DFT results

| Compound | Space group | System | Method | Remark | Result |
|---|---|---|---|---|---|
| Si₀.₅Ge₀.₅(100)-(2×1) slab whose dimer atoms each carry one H | - | surface Ge atom (bonded to H and 2 Ge, and to Cl of the adsorbate; level with the adsorbate-free surface's top heavy atom) beside reacted SOCl2 (split into ClOS (on Si) and Cl (on Ge)), at a coverage of 0.82/nm² | r2SCAN on r2SCAN+rVV10 geometries | one random arrangement of the alloy; other products may be lower | Q_Bader of Ge (ground state) 0.74 e; net Bader charge of the core-ionized germanium atom, core-hole charge included 0.57 e |
| Ge | - | interstitial H, at the measured lattice, charge -1, atom: Ge with 1 H at 1.66 Å and 4 Ge at 2.43 to 2.74 Å, 1.7 Å from the defect | DFT (r2SCAN) | - | QTAIM atomic charge of Ge in the ground state 0.27 e; defect-induced change in the Bader charge on germanium 0.27 e |
| AlN | - | C substituting for N paired with Ge substituting for Al, charge 0, atom: Ge with 1 C at 1.85 Å and 3 N at 1.91 to 1.92 Å, part of the defect | DFT (r2SCAN) | - | QTAIM atomic charge of Ge in the ground state 1.85 e |
| α-quartz GeO₂ | #152 | vacant Ge site, charge -2, atom: Ge with 5 O at 1.80 to 1.91 Å and 1 Ge at 2.70 Å, 1.9 Å from the defect | DFT (r2SCAN) | - | QTAIM atomic charge of Ge in the ground state 2.50 e; defect-induced change in the Bader charge on germanium -0.02 e |
| cubic GaP | #216 | Ga-site Ge at the (111) ISF, q = +1 | r2SCAN (VASP) | - | net atomic charge of Ge from Bader analysis, site nearest the fault plane 0.7 e; distance from Ge on the site closest to the fault plane to its nearest P neighbor 2.351 Å; distance of the Ge atom from its nominal position when occupying the site nearest the fault plane 0.00 Å; germanium Bader net charge away from the fault (bulk-like site) 0.7 e; minimum Ge–P distance far from the fault plane 2.352 Å; off-center displacement of Ge far from the fault 0.00 Å |